Calculated properties

When Sr2SeS2 (C2/m, monoclinic) is calculated with r²SCAN, the density is 3.869 g/cm³, the mean distance to the nearest neighbour is 2.745 Å, the lattice constant a is 7.824 Å, the lattice constant b is 5.754 Å, the lattice constant c is 6.154 Å and the β of the conventional cell is 99.49 °.